Calculated properties

Compound  Symmetry  System  Functional  Result  experimental value
Hg7Se4Te3  R3m  -  MACE-MPA-0 (machine-learned potential)  min. optical phonon freq. at Γ (imag. as negative) -72.38 1/cm  -
MgZr2Ti  P4/mmm  -  HISS+SOC  min. optical phonon freq. at Γ (imag. as negative) 118.2 1/cm  -
Rb2AsCl5  I4mm  -  PET-MAD-S 1.6 (machine-learned potential)  min. optical phonon freq. at Γ (imag. as negative) 46.95 1/cm  -
Mg3BN3  P4/mmm  started as P4/mmm  PET-OMat-S (machine-learned potential)  min. optical phonon freq. at Γ (imag. as negative) 149.2 1/cm; mean κ_lat (T = 300 K) 13.80 W m⁻¹ K⁻¹; lattice thermal conductivity perpendicular to the c axis at 300 K 15.75 W m⁻¹ K⁻¹; lattice thermal conductivity κ_L along c at 300 K 9.909 W m⁻¹ K⁻¹; directionally averaged lattice thermal conductivity at 300 K without isotope scattering 14.20 W m⁻¹ K⁻¹  -
Y3SiC  Pm-3m  on the lattice of Sc3SiC  SevenNet-l3i5 (machine-learned potential)  min. optical phonon freq. at Γ (imag. as negative) 98.91 1/cm  -
PtO2  P63mc  +2% biaxial strain in the (0001) plane  rev-vdW-DF2  min. optical phonon freq. at Γ (imag. as negative) 33.64 1/cm; mean κ_lat (T = 300 K) 203.0 W m⁻¹ K⁻¹; lattice thermal conductivity perpendicular to the c axis at 300 K 302.6 W m⁻¹ K⁻¹; lattice thermal conductivity κ_L along c at 300 K 3.934 W m⁻¹ K⁻¹; directionally averaged lattice thermal conductivity at 300 K without isotope scattering 215.1 W m⁻¹ K⁻¹  -
Be2PbS3  P-3m1  -  PET-MAD-S 1.6 (machine-learned potential)  min. optical phonon freq. at Γ (imag. as negative) -254.3 1/cm  -
NaGaGe  P63/mmc  -  DFT (PBEsol)  min. optical phonon freq. at Γ (imag. as negative) -30.21 1/cm  -
Si4GeSn3  R3m  +1% biaxial strain in the (0001) plane  r2SCAN meta-GGA  min. optical phonon freq. at Γ (imag. as negative) 38.29 1/cm  -
La3As2S  P-3m1  -  HSE06 hybrid DFT  min. optical phonon freq. at Γ (imag. as negative) 77.62 1/cm  -
CdGa2O4  P-42m  -  SevenNet-0 (machine-learned potential)  min. optical phonon freq. at Γ (imag. as negative) 86.78 1/cm  -
stannite Cu2CdSiTe4  I-42m  -  DFT-LDA  min. optical phonon freq. at Γ (imag. as negative) 36.48 1/cm  -
Sn2TaNbO7  Cm  +3% uniaxial strain along [001], other dimensions held  DFT (PBEsol)  min. optical phonon freq. at Γ (imag. as negative) 50.23 1/cm; average electronic part of the relative permittivity 6.300; zero-frequency electronic refractive index (directional average) 2.510  -
Hf2GeS4Se2  Cm  -1.5% uniaxial strain along [010], other dimensions held  SevenNet-0+D3(BJ) (machine-learned potential)  min. optical phonon freq. at Γ (imag. as negative) 52.84 1/cm  -
Ni2AgCuIn2  P3m1  -  r2SCAN meta-GGA  min. optical phonon freq. at Γ (imag. as negative) 79.00 1/cm  -
Ti3AgN  P63/mmc  -  PET-OMat-S (machine-learned potential)  min. optical phonon freq. at Γ (imag. as negative) 42.06 1/cm  -
Mn2AlB2 MAB phase  Cmmm  +1% biaxial strain in the (001) plane  MACE-MPA-0 (machine-learned potential)  min. optical phonon freq. at Γ (imag. as negative) 185.2 1/cm  -
Li3YSc2S3Te3  P31m  -  HISS  min. optical phonon freq. at Γ (imag. as negative) 70.10 1/cm  -
tetragonal SrTiO3  I4/mcm  -1% uniaxial strain along [100]  DFT (PBEsol)  min. optical phonon freq. at Γ (imag. as negative) -82.94 1/cm; average electronic part of the relative permittivity 6.322; zero-frequency electronic refractive index (directional average) 2.514  unstrained SrTiO3 (cubic, Pm-3m): refractive index 2.409 (at 589 nm, synthetic); unstrained SrTiO3 (perovskite, Pm-3m): electronic permittivity 5.2
InGaAlN3  P3m1  -1% biaxial strain in the (11-20) plane  DFT (PBEsol)  min. optical phonon freq. at Γ (imag. as negative) 90.93 1/cm; mean κ_lat (T = 300 K) 64.24 W m⁻¹ K⁻¹; lattice thermal conductivity perpendicular to the c axis at 300 K 76.69 W m⁻¹ K⁻¹; lattice thermal conductivity κ_L along c at 300 K 39.34 W m⁻¹ K⁻¹; directionally averaged lattice thermal conductivity at 300 K without isotope scattering 65.97 W m⁻¹ K⁻¹  -
TiAl3-type TaPd3  -  -  EAM (force field)  min. optical phonon freq. at Γ (imag. as negative) 98.14 1/cm  -
CaZn4S5  I-4m2  -  DFT (PBEsol)  min. optical phonon freq. at Γ (imag. as negative) 28.61 1/cm; average electronic part of the relative permittivity 5.670; zero-frequency electronic refractive index (directional average) 2.381; linear birefringence (e-ray index minus o-ray index) -0.013  -
CaIr2SiP  I4mm  -  HISS  min. optical phonon freq. at Γ (imag. as negative) 114.8 1/cm  -
Al4SiGe3P4  Cm  +2% biaxial strain in the (001) plane  r2SCAN meta-GGA  min. optical phonon freq. at Γ (imag. as negative) 75.89 1/cm  -
Zr3S5Te  P3m1  +3% uniaxial strain along [11-20]  r²SCAN+D3(BJ)  min. optical phonon freq. at Γ (imag. as negative) 21.17 1/cm  -
CsNCO  R3m  -  DFT (PBEsol)  min. optical phonon freq. at Γ (imag. as negative) 90.44 1/cm; average electronic part of the relative permittivity 2.145; zero-frequency electronic refractive index (directional average) 1.465; linear birefringence (e-ray index minus o-ray index) 0.200  -
WMoCo2  Cmmm  -  DFT (PBEsol)  min. optical phonon freq. at Γ (imag. as negative) 70.42 1/cm; electron-phonon mass enhancement parameter λ 0.268; average distance an electron travels between collisions at 300 K 11.57 nm  -
AgIn4AlSe8  P-42m  -  r2SCAN meta-GGA  min. optical phonon freq. at Γ (imag. as negative) 33.80 1/cm; mean κ_lat (T = 300 K) 1.875 W m⁻¹ K⁻¹; lattice thermal conductivity perpendicular to the c axis at 300 K 2.348 W m⁻¹ K⁻¹; lattice thermal conductivity κ_L along c at 300 K 0.929 W m⁻¹ K⁻¹; directionally averaged lattice thermal conductivity at 300 K without isotope scattering 1.888 W m⁻¹ K⁻¹  -
MgCd4Hg3Te8  P3m1  -  PET-MAD-S 1.6+D3(BJ) (machine-learned potential)  min. optical phonon freq. at Γ (imag. as negative) 12.82 1/cm; mean κ_lat (T = 300 K) 1.489 W m⁻¹ K⁻¹; lattice thermal conductivity perpendicular to the c axis at 300 K 1.602 W m⁻¹ K⁻¹; lattice thermal conductivity κ_L along c at 300 K 1.264 W m⁻¹ K⁻¹; directionally averaged lattice thermal conductivity at 300 K without isotope scattering 1.499 W m⁻¹ K⁻¹  -
N  P63/mmc  +4.5% uniaxial strain along [11-20]  rev-vdW-DF2  min. optical phonon freq. at Γ (imag. as negative) -50.87 1/cm  -
alpha-Sr2VO4  -  +3% biaxial strain in the (001) plane, other dimensions held  DFT (PBEsol)  min. optical phonon freq. at Γ (imag. as negative) 104.7 1/cm  -
ZrTiPd2Cu2In2  P-4m2  -  HSE06 hybrid DFT  min. optical phonon freq. at Γ (imag. as negative) 40.18 1/cm  -